Simulation summary

Compound  Space group  System  Functional  Remark  Highest phonon wavenumber at q = 0 (without LO–TO splitting) [cm-1]
Ir7Ti  Fm-3m  +1% biaxial strain in the (001) plane  PBEsol  without LO-TO splitting  210
Al2In2SbAs3  P-4m2  +1.5% uniaxial strain along [001]  MACE-MPA-0 (machine-learned potential)  without LO-TO splitting  319